First-principles data

substrate-free film comprising 4 (111) cation planes of the cubic HfO2 crystal (P-43m), bare, held to its symmetry
functional: one-shot HSE06 on r2SCAN+rVV10 orbitals and geometries
remark: not checked against measurements; keeps its phase only while its symmetry is held
surface energy (mean of both faces): 1.12 J/m²
energy relative to the bulk monoclinic (P21/c) phase: 574.1 meV per cation

Mo(110) surface, no adsorbates or surface termination groups, reaction NH3 → NH2* + H* (dissociative adsorption), 1.12 nm² cell
functional: transition-state theory on rev-vdW-DF2//r2SCAN+rVV10
remark: r2SCAN+rVV10 missed its lab check on barriers
log10 of the rate constant of crossing the barrier in s⁻¹ (from the adsorbed state, 100 °C): 4.2
log10 of the rate constant of crossing the barrier in s⁻¹ (from the adsorbed state, 200 °C): 5.8
log10 of the rate constant of crossing the barrier in s⁻¹ (from the adsorbed state, 300 °C): 6.9
log10 of the rate constant of crossing the barrier in s⁻¹ (from the adsorbed state, 400 °C): 7.7